Simulation summary

Crystal, Symmetry, System, Method, Remark, Result
Ca4Pd3PtIn2, No. 1, -, PET-OMAD-S (machine-learned potential), -, "isotropic shear modulus μ (Hill approximation) 25.74 GPa; E_VRH 68.32 GPa; highest Gamma-point phonon wavenumber of the calculated cell 207.4 1/cm; E_mix (ref. Ca2Pt2In and Ca2Pd2In, both C2/c) -1.460 meV/atom; Poisson's ratio (Hill) 0.327; longitudinal sound speed in the polycrystalline material 3.853 km s⁻¹"
RaAg2SnSe4, No. 23, "(001) facet, 8.5 Å thick", PBEsol, -, electron affinity (EA) 4.1 eV
CuInGa4Se8, No. 111, "neutral gallium interstitial, 28-site supercell, all Δμ = 0 relative to the elemental phases", optB88-vdW, doubtful: it includes the strain energy of another functional's geometry, ΔEf 2.4 eV
Fe2Nb2O7, No. 12, "(010) facet, 4.0 Å thick", r2SCAN, -, avg. NN distance rNN 1.898 Å; film thickness (nucleus to nucleus) 2.911 Å; minimum interatomic distance 1.829 Å
BaNi4O8, No. 166, -, PBEsol, -, DOS within ~0.4 eV of EF 0.660 states/eV per atom; spin polarization ratio near the Fermi energy 54.27 %; highest spin moment of any atom 0.719 μ_B
Sc2IrAg, No. 225, -, PET-OMat-S (machine-learned potential), -, volume per atom 18 Å3/atom
Ru2CoAl3, No. 129, "(100) facet, 10.4 Å thick", LDA, -, work function Φ 5.0 eV
LiO (lithium peroxide), No. 136, "neutral vacant lithium site, calculated in a cell of 32 atoms", r2SCAN, -, mean outward displacement of first-shell atoms from the defect site 0.047 Å; largest atomic shift in the host crystal 0.306 Å
GdCo2B2, No. 139, "(101) facet, 9.9 Å thick", PBEsol, -, work function Φ 4.9 eV
Mg2AgInS4, No. 8, -, HSEsol, -, calculated energy band gap 1.6 eV
NbN (niobium nitride), No. 109, "(110) facet, 7.1 Å thick", HSE06, -, electron affinity (EA) 2.3 eV
NbWCrN3, No. 8, "neutral antisite chromium on the niobium sublattice, calculated in a cell of 24 atoms", PBEsol, -, mean outward displacement of first-shell atoms from the defect site -0.034 Å; largest atomic shift in the host crystal 0.060 Å
Y2NiF8, C2/m, "(110) surface, 16.5 Å film", HSE06, -, γ_surf 1.0 J/m2
TaIr2, No. 65, "(010) facet, 12.0 Å thick", SCAN+rVV10, -, work function Φ 5.3 eV
PtSe4, -, two-dimensional (2D) nanosheet, r2SCAN+rVV10, -, work function Φ 5.1 eV
HfCoAs, No. 62, "(001) facet, 10.7 Å thick", PET-OMat-S (machine-learned potential), -, γ_surf 1.9 J/m2